MACE-MPA-0 (machine-learned potential) gives TaRu6Al5 in Cmmm, orthorhombic a lowest optical phonon at the zone centre (negative if imaginary) of 113.0 cm⁻¹.